intermetallic Li$_2$Mg in Cmcm, #63 | PBE | density of states N(E) averaged over approximately E$_F$ ± 0.4 eV 0.476 states/eV per atom
intermetallic CaPd$_5$ in P6/mmm, #191, calcium-site cadmium, substituted fraction x = 1/6 | PBE | density of states N(E) averaged over approximately E$_F$ ± 0.4 eV 0.825 states/eV per atom
Si$_7$CGe$_6$ in R3m, #160 | PBEsol | density of states N(E) averaged over approximately E$_F$ ± 0.4 eV 0.083 states/eV per atom
tantalum vanadium carbide Ta$_5$VC$_6$ in P$\bar{3}$m1, #164 | WC | density of states N(E) averaged over approximately E$_F$ ± 0.4 eV 0.366 states/eV per atom
Si$_2$CGe in P$\bar{4}$m2, #115 | LDA | density of states N(E) averaged over approximately E$_F$ ± 0.4 eV 0.182 states/eV per atom
intermetallic PdAu in R$\bar{3}$m, #166, palladium-site silver, +0.8% (0001) biaxial strain ({111} of the parent cubic lattice), 1 out of 16 replaced | LDA | density of states N(E) averaged over approximately E$_F$ ± 0.4 eV 0.587 states/eV per atom
SrSnP in P4/nmm, Sb substituting for Sn, 25% Sb | r2SCAN (remark: doubtful) | density of states N(E) averaged over approximately E$_F$ ± 0.4 eV 0.254 states/eV per atom
NiPd$_3$AgCuIn$_2$ in Pm, #6 | PBEsol | density of states N(E) averaged over approximately E$_F$ ± 0.4 eV 0.444 states/eV per atom | excess enthalpy over a mechanical mixture of Pm Ni$_4$AgCuIn$_2$ and Pm Pd$_4$AgCuIn$_2$ 12.21 meV atom⁻¹
NbNiAl2 in I-4m2, Ga substituting for Al (site 2 of 2), 1 in 18 | PW91 | density of states N(E) averaged over approximately E$_F$ ± 0.4 eV 0.798 states/eV per atom
1T-titanium(IV) selenide, biaxially strained by -3.6% in the (0001) plane | PBE+D3(BJ) | density of states N(E) averaged over approximately E$_F$ ± 0.4 eV 0.354 states/eV per atom
scandium gold gallium telluride Sc$_2$AuGaTe$_5$ in P3m1, #156 | PBE | density of states N(E) averaged over approximately E$_F$ ± 0.4 eV 0.398 states/eV per atom
lithium iridium osmium oxide Li$_2$IrOsO$_6$ in R$\bar{3}$, #148, neutral iridium-on-osmium antisite defect, cell size N$_{atoms}$ = 40 | PBE | density of states N(E) averaged over approximately E$_F$ ± 0.4 eV 0.485 states/eV per atom